According to a mean-field microkinetic model on RPBE//rev-vdW-DF2 (worse than guessing on published processes), Ni2Al3 deposition by thermal ALD with successive exposures of aluminum-terminated Ni2Al3(10-11) to Ni[MeC(NMe)2]2, AlI3 and H2 (doses: 10 Pa for 2 s then 100 Pa for 10 s then 100 Pa for 10 s, with 5 s purges, Me-amd: N,N'-dimethylacetamidinate) (remark: this model missed its lab check; growth from the precursor alone may be false; the precursor already loosens a ligand as it lands; the model has no sink for the precursor's carbon, so any that stays limits growth; saturation is unsure, as dense layers rebuild the surface; no growth of Ni2Al3, with solid AlN favoured; that may be false, as this functional puts deposition too far uphill; not yet steady; deposition starts late, within 200 more cycles) has a net Al growth per cycle (100 °C) of 0.00 atoms/nm² and a net Ni growth per cycle (100 °C) of 0.035 atoms/nm².